Simulation summary

low-density amorphous structure of InGaZnO4 at 5.24 grams per cubic centimetre, O atom (bonded to 2 Ga and 1 Zn at 1.84 to 1.99 Å), defect-free, quenched sample 2 by HSE06 on r²SCAN geometries (remark: such values missed their lab check; a learned potential made the glass) -> quadrupole coupling C_Q of ¹⁷O 5.75 MHz